DFT results

| Crystal | Symmetry | Theory | Electronic DOS in a window of about ±0.4 eV centered on the Fermi energy [states/eV per atom] |
|---|---|---|---|
| TaW2MoSe8 | Pmm2 | PBE+D3(BJ) | 0.258 |